Task: estimate the optB88-vdW//r2SCAN+rVV10 result for the reaction Ru(C6H6)(chd) → C12H13Ru* + H* (by C-H scission; Ru(C6H6)(chd) = (benzene)(1,3-cyclohexadiene)ruthenium) at a full inhibitor layer of butanethiol (bound by BuSH → C4H9S* + ½ H2; 6.1 per nm²) on clean (111) facet of Cu (1.48 nm² cell) (remark: not checked against measurements; a surface atom is drawn up, over an unknown barrier; from a constrained structure, not a true saddle).
Answer: transition-state energy (relative to the separated reactants) 3.88 eV, activation barrier (from the adsorbed state) 4.42 eV and shift of the transition-state energy by the inhibitor (inhibited less uninhibited surface, each at its best site) 3.65 eV

Task: estimate the transition-state theory on HSE06-D3(BJ)//r2SCAN+rVV10 result for the reaction C6H15OSi* + H2O → C6H16OSi + OH* at a full inhibitor layer of butyl(dimethylamino)dimethylsilane (bound by SiMe2(nBu)(NMe2) + H* → SiC6H15* + C2H7N; 2.5 per nm²) on OH-terminated amorphous HfO<sub>2</sub> (6.7 OH nm⁻²) (1.19 nm² cell, gas at 10 Pa) (remark: r2SCAN+rVV10 missed its lab check on layers' densities and losses; crowded by its periodic images; one patch of a glass that a learned potential made; other bonds change too).
Answer: log10 of the reverse rate constant in s⁻¹ (250 °C) 11.6